{"formula": "tetragonal AlCr₄", "sg": "#87", "case": "(110) surface, film thickness 18.1 Å", "xc": "HSE03", "work function [eV]": 3.95}
{"formula": "hexagonal Al₃Rh", "sg": "#194", "case": "(11-20) surface, film thickness 10.6 Å", "xc": "MS0", "work function [eV]": 4.55}
{"formula": "monoclinic chromium diphosphide (CrP₂)", "sg": "#12", "case": "(100) surface, film thickness 7.1 Å", "xc": "PBEsol", "work function [eV]": 4.70}
{"formula": "Sc3Pd2Cu", "sg": "P4/mmm", "case": "(110) surface, 9.2 Å film", "xc": "optB86b-vdW", "work function [eV]": 3.68}
{"formula": "orthorhombic GaIn₅Y₆", "sg": "#65", "case": "(100) surface, film thickness 7.8 Å", "xc": "PBEsol", "work function [eV]": 3.78}
{"formula": "tetragonal Ba₈La", "sg": "#139", "case": "(100) surface, film thickness 19.0 Å", "xc": "WC", "work function [eV]": 0.61}
{"formula": "FePt4Pd", "sg": "P4/mmm", "case": "(110) surface, 7.7 Å film", "xc": "r2SCAN", "work function [eV]": 5.25}
{"formula": "Ti4NiGaN2", "sg": "P-6m2", "case": "(11-20) surface, 4.4 Å film", "xc": "r2SCAN+rVV10", "work function [eV]": 3.63}
{"formula": "orthorhombic Co₃Ru₂", "sg": "#71", "case": "(110) surface, film thickness 8.4 Å", "xc": "r2SCAN", "work function [eV]": 4.96}
{"formula": "cubic Cu₃Pt", "sg": "#221", "case": "(111) surface, film thickness 4.2 Å", "xc": "AM05", "work function [eV]": 5.08}
{"formula": "orthorhombic CuGeZr", "sg": "#62", "case": "(001) surface, film thickness 14.6 Å", "xc": "PBEsol", "work function [eV]": 3.54}
{"formula": "InSe₂", "case": "Vac_Se⁰ (next to 3 In) in a sheet, 24-atom host supercell", "xc": "r2SCAN", "remark": "doubtful", "work function [eV]": 6.19}
{"formula": "orthorhombic Mo₂TaW", "sg": "#71", "case": "(010) surface, film thickness 4.5 Å", "xc": "HSE06", "work function [eV]": 4.62}
{"formula": "HfSe₆SnZr", "case": "Bi_Zr in a sheet, on 1 of 4 sublattice sites", "xc": "HSE06", "work function [eV]": 6.40}
{"formula": "MnCo2Al", "sg": "Fm-3m", "case": "(110) surface, 4.0 Å film", "xc": "r2SCAN", "remark": "doubtful", "work function [eV]": 4.70}
{"formula": "trigonal Cl₂Lu₂Sn", "sg": "#164", "case": "2D sheet, 2-layer slab", "xc": "LDA", "work function [eV]": 3.65}
{"formula": "triclinic Ag₂Au₄Pd₅", "sg": "#2", "case": "(100) surface, film thickness 14.3 Å", "xc": "HSEsol", "work function [eV]": 5.08}
{"formula": "CrIr5", "sg": "P-62m", "case": "(10-10) surface, 16.2 Å film", "xc": "PBEsol", "work function [eV]": 5.16}
{"formula": "tetragonal CoFe₃Pt₄", "sg": "#123", "case": "(110) surface, film thickness 3.8 Å", "xc": "HISS", "remark": "doubtful: the cells may be in different spin or electronic states, so their differences needn't come from the stated change", "work function [eV]": 4.93}
{"formula": "hexagonal LaSi₃Ta", "sg": "#194", "case": "(11-20) surface, film thickness 12.4 Å", "xc": "PBEsol", "work function [eV]": 4.39}
{"formula": "Au₂Cu₈Ge", "case": "thin film exposing the (100) face, thickness ≈ 13 Å, indices referred to the ordered cell, Hg substituted for the outermost Au", "xc": "LDA", "work function [eV]": 4.89}
{"formula": "tetragonal IrTa", "sg": "#123", "case": "(110) surface, film thickness 10.1 Å", "xc": "mBEEF", "work function [eV]": 4.76}
{"formula": "cubic Pd₁₂W", "sg": "#204", "case": "(001) surface, film thickness 11.0 Å", "xc": "PBEsol", "work function [eV]": 5.07}
{"formula": "hexagonal Cr₃N", "sg": "#182", "case": "(11-20) surface, film thickness 11.5 Å", "xc": "LDA", "work function [eV]": 3.43}